compound, symmetry, system, method, remark, result
Rh2MgS4, "Fd-3m, cubic", -, r2SCAN+rVV10, -, shear modulus G 37 GPa; E-modulus 101 GPa
GaAgP2S6, "P-31c, trigonal", -, r2SCAN+rVV10, -, magnetic moment 0.0 μB per atom
Mg3Pt5B2, P4/mbm, -, DFT (r2SCAN), -, D_calc 12.78 g/cm^3; cohesion energy 5.20 eV/atom; electronic density of states at the Fermi level N(EF) 0.333 per eV per atom
(0001)-oriented Al2CuO4H surface, "R-3m, rhombohedral", -, r2SCAN+U, may be polar, surface energy γ 3.1 J m⁻²
(111)-oriented CuMgGe surface, "P4/nmm, tetragonal", -, DFT (r2SCAN), -, surface energy γ 1.0 J m⁻²
(100)-oriented GaMo2B2 surface, "P4/mbm, tetragonal", -, DFT (r2SCAN), -, surface energy γ 2.2 J m⁻²
TaThGaBaN3, "Cmcm, orthorhombic", -, DFT (r2SCAN), -, shear modulus G 63 GPa; E-modulus 161 GPa
Pd2Ni3, "R-3m, rhombohedral", -, DFT (r2SCAN), the magnetic order is undecided, largest site-resolved magnetic moment 1.01 μ_B; μ_0M_s 0.00 T; abs(P(EF)) 0.00 %; min(E_non-FM) − EFM -1 meV per magnetic atom
rock-salt vanadium carbide, "Fm-3m, cubic", H in an interstitial position, DFT (r2SCAN), in a cell of 16 atoms, E_bind (single H interstitial) -1.62 eV; excess volume of the cell with one added H atom over the pristine cell 3.3 Å³
LaSrAsS, "R3m, rhombohedral", "neutral S-site vacancy, S-rich chemical potentials", r2SCAN+rVV10, -, E_f 5.0 eV
Lu27In7ZrN35, R3, -, DFT (r2SCAN), -, volume per atom 13 Å3/atom
Rb4Ag2H3I4F5, P1, (02-3) surface, r2SCAN+rVV10, -, surface energy γ 0.2 J m⁻²
(10-10)-oriented MAX-phase chromium germanium carbide surface, -, -, DFT-PBEsol, -, surface energy γ 1.8 J m⁻²
NaGeP, P63mc, -, hybrid DFT (HSE06), -, computed minimum vertical gap between the valence and conduction bands 1.98 eV
GaZnCo2, "I4/mmm, tetragonal", -, DFT (r2SCAN), -, volume per atom 12 Å3/atom
Li2Cu2SiTe3Se, Cm, -, HSE06 with spin-orbit coupling, -, computed band gap 0.1 eV